DFT results

At the DFT-HSE06 level, the Y–vacancy complex (YZr–VO) in zircon (ZrSiO4) (in its lowest form at each charge) (remark: not checked against measurements) shows a formation energy change ΔE_form at the VBM for defect charge -1 and a -1.5% hydrostatic change in cell volume of 86 meV, a formation energy change ΔE_form at the VBM for defect charge -1 and a +1.5% hydrostatic change in cell volume of -97 meV, a change in defect formation energy at -2% biaxial strain in the (001) plane for charge state -1, with the Fermi level at the VBM of 136 meV, a change in defect formation energy at +2% biaxial strain in the (001) plane for charge state -1, with the Fermi level at the VBM of -189 meV, a ΔE_form (-1% strain, uniaxial stress ∥ [100], q = -1, EF at VBM, most stable orientation) of 21 meV and a ΔE_form (+1% strain, uniaxial stress ∥ [100], q = -1, EF at VBM, most stable orientation) of -53 meV.

According to r2SCAN ΔSCF on r2SCAN+rVV10 geometries, an O atom (bonded to C and Si) of intact adsorbed Si(OEt)4 on clean W(110) surface (coverage 0.88 per nm²) (remark: not checked against measurements; partly dissociated, with a bond stretched by over 18%; at best metastable, as a reacted form is lower) has an initial-state part of the O 1s shift (relative to O bonded to C and Si in gaseous Si(OEt)4, after adding the adsorbate-free surface's work function) of 1.57 eV.

At the DFT-r2SCAN level, the 12 O atoms (those within 4 Å of the defect) at an O vacancy holding one H (charge +1; as H on metal; the missing O was bonded to 2 Ga and 1 Zn; nearest metals Ga at 1.8 Å, Ga at 2.7 Å, Zn at 3.0 Å, Zn at 3.5 Å and Ga at 3.6 Å) in amorphous ternary oxide containing gallium and zinc in a mole ratio of 1 to 1 (remark: not checked against measurements; a learned potential made the glass; without the cell's charged background, about 0.2 eV higher per unit of positive charge) shows an average O 1s XPS binding-energy shift (initial-state approximation, referenced to the same atoms without the defect) of 0.19 eV.

According to HISS, a Si dangling bond (backed by two O and one Si) with added F near the interface of SiO2 on Si(001) (model 2) (0.9 Å into the amorphous SiO2 from interface 1) (remark: one site in one model; the defect moves or rebonds away from this site; the site was built around H, so may be tight; a lower structure may be missing; not checked against measurements) has a binding energy relative to an isolated F atom with the Fermi level at the Si valence band maximum (positive = bound) of 4.59 eV, a fluorine binding energy referenced to the free atom for a Fermi level in the middle of the silicon band gap (positive when bound) of 5.29 eV and a dissociation energy to release a free F atom with the Fermi level at the CBM of Si (positive if bound) of 6.00 eV.